First-principles data

LDA on rescaled PBEsol geometries predicts that the open [11-2] step on the (111) surface of Ni (Fm-3m, #225) (obtained from the unreconstructed stepped (132) surface with single-layer steps and 4.9 Å terraces) (remark: such dipoles came out smaller than the few measured ones) has a step dipole moment per period (positive if it lowers the work function) of 0.286 D.

DFT (PBEsol) gives the step along [-12-10] on the (10-10) surface of Co (P63/mmc) (unreconstructed, terrace ending in a close pair of planes, one layer high, from the vicinal (30-31) surface with terraces 11.9 Å wide, lowest-energy edge termination in PBEsol, whose least coordinated atom is Co with 8 neighbours) (remark: such dipoles came out smaller than the few measured ones) a step dipole moment per period (positive if it lowers the work function) of -0.022 D.

LDA on rescaled PBEsol geometries predicts that the step edge parallel to [011] between (100) terraces of Pt (Fm-3m, #225) (obtained from the unreconstructed stepped (3 -1 1) surface with single-layer steps and 4.2 Å terraces) (remark: rough, as it depends on the slab's thickness; such dipoles came out smaller than the few measured ones) has a step dipole moment per period (positive if it lowers the work function) of 0.041 D.

RPBE on rescaled PBEsol geometries predicts that the step edge parallel to [1-10] between (110) terraces of MoSi<sub>2</sub> (C11b structure, unreconstructed single-layer step from the (3 3 -2) vicinal with 11.7 Å terraces, PBEsol lowest-energy edge termination at midway chemical potentials, least-coordinated atom Si (5 neighbours), 1 extra Si per period relative to the crystal and its terraces) (remark: such dipoles came out smaller than the few measured ones) has a step dipole moment per period (positive if it lowers the work function) of -0.186 D.

r2SCAN+rVV10 on rescaled PBEsol geometries predicts that the step edge parallel to [1-12] between (110) terraces of Ir (Fm-3m, #225) (obtained from the unreconstructed stepped (11 9 -1) surface with single-layer steps and 11.1 Å terraces) (remark: rough, as it depends on the slab's thickness; such dipoles came out smaller than the few measured ones) has a step dipole moment per period (positive if it lowers the work function) of -0.030 D.